Calculated properties

DFT-HSE06 predicts that C at the Ga site near the Si3N4-on-GaN polar-face interfaces (depth 5.7 Å in the GaN, Ga-polar (0001) face against Si3N4, interface 1) (remark: one site in one model; this method missed its lab check) has a +1/0 trap level above the GaN valence band edge of 3.21 eV.
HISS gives Ga vacancy near the interface of coherently strained Al0.25Ga0.75N on GaN(0001) (interface 2: N-polar GaN(000-1) against Al0.25Ga0.75N, site 4.2 Å into GaN with 4 N neighbours) (remark: one site in one model; a metastable level in HSE06; the defect moves or rebonds away from this site; a broken-symmetry spin state; the same calculation in HSE06 missed its lab check) a +2/+1 trap level above the GaN valence band edge of 0.30 eV.
TASK predicts that a V_N–F complex near the SiO2/GaN(1-100) interface (GaN side of interface 1, d = 0.5 Å) (remark: one site in one model; the same calculation in HSE06 missed its lab check) has a +2/0 trap level above the GaN valence band edge of 1.37 eV.
DFT-r2SCAN predicts that F on N's site near the interface of Al2O3 on GaN(0001) (0.4 Å into the GaN from interface 1, the Ga face, (0001), of GaN against Al2O3) (remark: one site in one model; includes a wider rearrangement of the stack; the same calculation in HSE06 missed its lab check) has a +2/0 trap level above the GaN valence band edge of 1.61 eV.
DFT-HSE06 predicts that interstitial O near the interface of Al2SiO5 on GaN(0001) (1.3 Å into the GaN from interface 2, the N face, (000-1), of GaN against Al2SiO5, bonded to 4 Ga at charge +2, bonded to 3 Ga at charge -2) (remark: one site in one model; a metastable level; includes a wider rearrangement of the stack; this method missed its lab check) has a 0/-1 trap level above the GaN valence band edge of 2.79 eV, a CTL (0/-1) depth below the GaN CBM of 0.42 eV, a thermodynamic transition level ε(0/-1) relative to the valence band maximum of amorphous Al2SiO5 of 3.74 eV, a trap depth below the conduction band of amorphous Al2SiO5, 0/-1 transition of 1.98 eV, a -1/-2 trap level above the GaN valence band edge of 2.40 eV and a CTL (-1/-2) depth below the GaN CBM of 0.81 eV.